Calculations on the Ta-Nb compound TaNb₆ (space group I4/mmm, #139) with DFT-PBEsol yield a frequency of the lowest Γ-point optical mode (negative values denote imaginary frequencies) of 27.69 cm-1.
With DFT-PBEsol, we obtain for ScAgGe (space group P-6m2) a frequency of the lowest Γ-point optical mode (negative values denote imaginary frequencies) of 94.41 cm-1.
Calculations on TaCrN (space group P31m) with SevenNet-0 (machine-learned potential) yield a frequency of the lowest Γ-point optical mode (negative values denote imaginary frequencies) of 85.51 cm-1.
With DFT-PBEsol, we obtain for cadmium tin selenide (CdSn₃Se₄) (space group R3̄m, #166) a frequency of the lowest Γ-point optical mode (negative values denote imaginary frequencies) of 49.81 cm-1.
Calculations on silver palladium cobalt fluoride (Ag₂PdCoF₆) (space group P1̄, #2) with DFT-PBEsol yield a frequency of the lowest Γ-point optical mode (negative values denote imaginary frequencies) of 65.95 cm-1.
Calculations on titanium sulfide (Ti₅S₄) (space group I4/m, #87) with DFT-PBEsol yield a frequency of the lowest Γ-point optical mode (negative values denote imaginary frequencies) of 144.5 cm-1.
With PET-MAD-S 1.6 (machine-learned potential), we obtain for Ga₂GeTe (space group I4̄2d, #122) a frequency of the lowest Γ-point optical mode (negative values denote imaginary frequencies) of 63.89 cm-1.
Calculations on vanadium tantalum oxide (VTaO₄) (space group P2₁/c, #14) with DFT-PBEsol yield a frequency of the lowest Γ-point optical mode (negative values denote imaginary frequencies) of 54.69 cm-1.
With PET-OMAD-S (machine-learned potential), we obtain for Pd₆BBi₂ (space group Fm3̄m, #225) a frequency of the lowest Γ-point optical mode (negative values denote imaginary frequencies) of 49.10 cm-1.
With rVV10, we obtain for indium gallium selenide (InGaSe₂) (space group Pmma, #51) a frequency of the lowest Γ-point optical mode (negative values denote imaginary frequencies) of 13.76 cm-1.
With PET-OMAD-S (machine-learned potential), we obtain for the Ba-La compound BaLa₃ (space group P4/mmm, #123) (remark: doubtful: it relaxed to a cell whose proportions differ from the given one's by over 8%) a frequency of the lowest Γ-point optical mode (negative values denote imaginary frequencies) of -54.07 cm-1.
With MACE-MPA-0 (machine-learned potential), we obtain for Ba₂Sc₂Sb₂P (space group I4/mmm, #139) a frequency of the lowest Γ-point optical mode (negative values denote imaginary frequencies) of 51.48 cm-1.
Calculations on the Ca-Mg-Ga compound Ca₃Mg₂Ga (space group Cmmm, #65) with PET-OMat-S (machine-learned potential) yield a frequency of the lowest Γ-point optical mode (negative values denote imaginary frequencies) of 48.79 cm-1.
Calculations on the Ru-Ir-Ga compound RuIr₅Ga₄ (space group P4/mmm, #123) with DFT-PBEsol yield a frequency of the lowest Γ-point optical mode (negative values denote imaginary frequencies) of 36.89 cm-1.
With DFT-PBEsol, we obtain for the Sc-Ta-Ru-Fe compound ScTaRuFe (space group F4̄3m, #216) a frequency of the lowest Γ-point optical mode (negative values denote imaginary frequencies) of 173.7 cm-1.
With SevenNet-0 (machine-learned potential), we obtain for the Y-Pt-Au compound YPtAu₂ (space group I4/mmm, #139) a frequency of the lowest Γ-point optical mode (negative values denote imaginary frequencies) of 56.85 cm-1.